Computed values

Tl6CoCl8 [R-3m, rhombohedral]
functional: r²SCAN+U+rVV10
electron effective mass: 42.00 mₑ

alpha′-Ca(BH4)2 [I-42d, tetragonal]
functional: r²SCAN shifted to the HSE06 gap
ordinary index no at 589 nm (E ⊥ c): 1.61
refractive index for 589 nm light polarised parallel to the c-axis: 1.62

La3NiAu [C2/m, monoclinic]
functional: DFT (r2SCAN)
DOS at EF: 0.75 per eV per atom

AgInSiS4 [I-4, tetragonal]
functional: DFT (r2SCAN)
pressure derivative of the band gap: 96.5 meV/GPa
theoretical bandgap volume deformation potential αV: -3.60 eV
theoretical V(∂Eg^dir/∂V): -1.63 eV
modulus of hydrostatic compression: 37.4 GPa